First-principles data

r2SCAN meta-GGA predicts that Ta solute atom at the [11̄0]-axis Σ3 symmetric tilt CSL boundary on the (112) plane of bcc W (on the W site under the strongest compression, 1 solute/0.74 nm²) (remark: this method missed its lab check) has an impurity segregation energy with respect to the substitutional position in bulk W (negative = attractive) of 0.10 eV.